DFT results

the reaction RhCp(CO)2* → RhCp(CO)* + CO* on Rh(111) precovered with 5.7 CO per nm², 1.57 nm² cell
functional: rev-vdW-DF2
Rh–C distance in the transition state, breaking bond: 2.47 Å
imaginary frequency of the transition state (magnitude, rigid slab): 93 cm^-1
net adsorbate charge at the transition state from Bader analysis: 0.33 e
zero-point energy correction to the forward activation energy: 0.00 eV